r²SCAN run on ZrV2O7 (Pa-3) finished: frequency of the lowest-lying optical mode = 51 cm-1, spectral width with ε′ < 0 between 770 and 1250 cm⁻¹ = 225 cm-1
r²SCAN+rVV10 run on Ag2MgTe2(11-26) surface (R-3m) finished: surface energy γ = 0.58 J m⁻²
r²SCAN run on Ba3SrSi8 (P-3m1) finished: bulk modulus = 56 GPa
r²SCAN run on TiGe3O8(010) surface (Cmmm) finished: surface energy γ = 0.84 J m⁻²
r²SCAN run on CaPb5 (Cmmm) finished: calculated E_gap = 0.00 eV
r²SCAN run on Pt2IrTeSe5 (Pm) finished: bulk modulus = 55 GPa
r²SCAN run on CeHf2O6 (P-31m) finished: mass density = 8.05 g/cm³, decomposition energy ΔEd (compound minus competing phases) = 137 meV atom⁻¹, cohesive energy of the solid = 7.39 eV atom⁻¹
HSE06+D3 run on WMo2Se2S4 (P3m1) finished: calculated smallest valence-to-conduction band separation at the same k-point = 1.45 eV, calculated energy gap including spin-orbit interaction = 1.21 eV, mass density = 6.81 g/cm³, decomposition energy ΔEd (compound minus competing phases) = 26 meV atom⁻¹
r²SCAN run on Ca4YScN4 (P3m1) finished: r2SCAN electron-phonon resistivity at 300 K in the lowest-resistivity direction, including any SOC correction = 5.77 μΩ-cm, phonon-limited resistivity–density product at 300 K = 26.5 μΩ cm g/cm³
r²SCAN+rVV10 run on YBe2(BO3)2(OH)·H2O (P1) finished: shear modulus = 48 GPa, elastic modulus = 120 GPa
r²SCAN+rVV10 run on Zn3CoTe4 (P-43m) finished: heat of formation = -0.38 eV atom⁻¹
HSE06 run on CdBeTeSe (R3m) finished: heat of formation = -0.63 eV atom⁻¹
r²SCAN run on RhIrO4 (Cmmm), (010) surface finished: surface energy γ = 1.43 J m⁻²
r²SCAN run on TlInGaPb3 (Pmmn) finished: heat of formation = 0.03 eV atom⁻¹
r²SCAN run on KGa5N5H (P3m1), (11-20) surface finished: surface energy γ = 1.39 J m⁻²
r²SCAN run on Bi8WMo2TeO24 (P21) finished: shear modulus = 51 GPa, elastic modulus = 116 GPa
r²SCAN+rVV10 run on SbS2 (P21/c) finished: net magnetic moment μ = 0.00 μ_B/atom
r²SCAN+U run on Zn5Be4Fe3Si6O24 (P1) (remark: the magnetic order is undecided) finished: net magnetic moment μ = 0.10 μ_B/atom
r²SCAN+U run on Tb2Ni2O7 (Fd-3m) (remark: 4f moments left out) finished: net magnetic moment μ = 0.00 μ_B/atom
r²SCAN, from the optical spectrum run on Li10Au3Ge3Te2 (R3m), wavelength: 633, thickness: 10 finished: Drude plasma frequency = 3.55 eV
AMSET without the carriers' screening of phonons (r²SCAN's bands fitted to HSE06's, with spin-orbit coupling) run on LiTaSe2 (R-3m), temperature: 300, bands: hse06, carriers: holes, doping: 19 finished: S (AMSET, p = 10¹⁹ cm⁻³, T = 300 K) = 256 μV/K, (S²σ)_max for hole doping (AMSET, T = 300 K) = 19.0 μW/(cm K²), (S²σ)_max for hole doping along the highest-PF axis (AMSET, T = 300 K) = 26.8 μW/(cm K²), p-type power factor anisotropy at 300 K (AMSET, best-axis peak over worst-axis value at the same doping) = 5.0, p-type zT_max at 300 K for an assumed κ_lat = 0.33
a learned potential, on a structure that the potential relaxed and DFT didn't run on Ba2LuTaS6 (P21/c) finished: volume of the MLFF-optimized structure without DFT optimization = 24.34 A^3/atom, MLFF formation energy E_form of the MLFF-optimised structure without DFT re-optimisation = -1.997 eV atom⁻¹, machine-learned force field energy above the hull of competing phases (MLFF-optimised geometry, not optimised by DFT) = 43 meV atom⁻¹
r²SCAN+rVV10 run on Sr4BiSbTe (I212121) finished: average volume per atom = 35.7 A^3/atom
r²SCAN+rVV10 run on ZnBe3Se4 (P-4m2) finished: average volume per atom = 18.3 A^3/atom
G0W0 with spin-orbit coupling run on CsAlTiO4 (F-43m) finished: calculated E_gap = 6.94 eV
GGA-PBEsol run on NbVB2C (R3m) finished: shear modulus = 192 GPa, elastic modulus = 476 GPa
r²SCAN run on SrCa6Pd3O12(11-1) surface (P2/c) finished: E_vac − E_VBM = 3.84 eV
TASK run on AgScHfO4 (Pnma) finished: TASK-calculated energy separation between the lowest direct gap and the fundamental gap = 0.22 eV
r²SCAN with independent particles and HSE06's gap, at 589 nm run on Rb3MgTiBr9 (P3m1) finished: birefringence at 589 nm (if below the direct band gap) = 0.037, index of refraction at λ = 589 nm (if hν is below the direct bandgap) = 2.09
r²SCAN run on Ni5Si3 (P63/mcm) finished: heat of formation = -0.48 eV atom⁻¹
an independent-particle absorption spectrum (r²SCAN, shifted to HSE06's gap) run on HgIn2Se2 (P-6m2) finished: calculated absorption onset relative to the band gap = 0.09 eV, refractive-index anisotropy at 589 nm = 0.308, RI at 589 nm = 3.10
r²SCAN run on BeGaBO4 (I-4) finished: heat of formation = -2.50 eV atom⁻¹